formula & system & functional & remark & O–Ga bond length [angstrom] & O–In bond length [angstrom] & length of the O-Al bond to the adsorbed species [angstrom] \\
\hline
amorphous InGaZnO4 with 6.9 OH per nm² & surface O atom (bonded to Ga and In, and to Al of the adsorbate; 1.2 Å below the adsorbate-free surface's top heavy atom) beside the adsorbed product of the step O-AlMe2* + H2O → O-AlMe(OH)* + CH4 (earlier: AlMe3 monomer binds at O-H and loses Me as CH4), coverage 0.86 per nm² & r2SCAN+rVV10 & one small patch, and a learned potential made the glass; the surface is metastable, as it has a lower form; the product may have lower forms & 1.82 & 2.12 & 1.81 \\